Simulation summary

BaLa2O5Zn (I4/mcm), F substitutional on O (FO), 4c site at fractional coordinates (0, 0, 0), growth optimized for forming this defect
functional: r2SCAN with HSE06 band edges
E_form (EF at midgap): -0.07 eV

Mo4O16Rb4Th (C2/c), Mo on the Th site (MoTh)
functional: r2SCAN with HSE06 band edges
no. of unpaired electrons for defect charge +2: 0.00
no. of unpaired electrons for defect charge +1: 1
no. of unpaired electrons for defect charge 0: 2
no. of unpaired electrons for defect charge -1: 3
no. of unpaired electrons for defect charge -2: 2

Ag2BGaS4 (I-4), missing Ag atom (VAg), 2c site (0, 0.5, 0.25)
functional: DD-RSH-CAM
(−1/0) thermodynamic transition level above the valence band edge: 0.14 eV
(−1/0) thermodynamic transition level below the conduction band edge: 3.09 eV

(001) PtSnTe surface (Pca2_1), Sn-terminated, with Pt beneath
functional: r2SCAN meta-GGA
E_vac − EF: 4.49 eV

Gd3CuO6 (P-1)
functional: r2SCAN meta-GGA
mean atomic volume: 13.4 Å^3/atom

T2-MgAl2C2 (P-3m1), C vacancy
functional: DD-RSH-CAM
(−2/−1) thermodynamic transition level above the valence band edge: 2.24 eV
(−2/−1) thermodynamic transition level below the conduction band edge: 0.39 eV

monoclinic hafnium(IV) oxide, Ca–Lu complex (CaHf–LuHf)
functional: HSE06 hybrid DFT
association energy for Ca_Hf^-2 + Lu_Hf^-1 → (Ca_Hf-Lu_Hf)^-3 (isolated defects minus complex): -0.38 eV

(100) CuFeSb surface (P4/nmm), CuFeSb-terminated, with CuFeSb beneath
functional: r2SCAN meta-GGA
outward displacement of the outermost Fe atoms relative to the slab centre: -0.23 Å
outward displacement of the outermost Cu atoms relative to the slab centre: -0.21 Å
outward displacement of the outermost Sb atoms relative to the slab centre: 0.18 Å

Zn2TeSe (Cm), interstitial Te
functional: HSE06 hybrid DFT
remark: further charges may be stable
(0/+2) thermodynamic transition level above the valence band edge: 0.46 eV
(0/+2) thermodynamic transition level below the conduction band edge: 1.64 eV

α-titanium (P6_3/mmc), dilute limit of Ru doping
functional: r2SCAN meta-GGA
remark: it replaces Ti
heat of solution with respect to the pure elemental solute: -0.26 eV
solution energy at the solubility limit: 1.48 eV
misfit volume ΔV: -6.2 Å³ per solute atom
strongest solute–vacancy binding energy among neighboring sites: 0.52 eV

CaNi2O3(O2) (Pmmn), (001) surface, ending in 2 O over Ca and O, from the bulk band edges
functional: r2SCAN meta-GGA
conduction band minimum below the vacuum level: 5.89 eV

Ge2S3 (Pnma), N substitutional on S (NS), 4c site at fractional coordinates (0.27, 0.25, 0.71), growth optimized for forming this defect
functional: r2SCAN+rVV10 with HSE06 band edges
remark: further charges may be stable
energy of formation for net charge +1 with the electron chemical potential at the VBM: 2.47 eV
energy of formation for net charge -1 with the electron chemical potential at the VBM: 2.72 eV

As2LaP3 (P2_1/m), Si substitutional on P (SiP), 4f site at (0.38, 0.59, 0.02), at the chemical potential limit giving the lowest defect formation energy
functional: r2SCAN with HSE06 band edges
E_form (EF at midgap): 0.43 eV

Ba2CaO6Pd3 (Fmmm), Co substitutional on Pd (CoPd), 8g position, fractional coordinates 0.33, 0, 0, growth environment where the defect forms most readily
functional: r2SCAN with HSE06 band edges
energy of formation for net charge +1 with the electron chemical potential at the VBM: -0.89 eV
energy of formation for net charge 0 with the electron chemical potential at the VBM: 0.51 eV
energy of formation for net charge -1 with the electron chemical potential at the VBM: 3.08 eV

AlV3O9 (C2/c)
functional: r2SCAN meta-GGA
E_hull: 7 meV per atom
E_coh: 5.97 eV per atom
crystallographic density Dx: 2.84 g/cm3

Cd2SSe (P3m1), Se on the S site (SeS), at the allowed chemical potentials that minimize its formation energy
functional: r2SCAN+rVV10 with HSE06 band edges
energy of formation for net charge 0 with the electron chemical potential at the VBM: 0.01 eV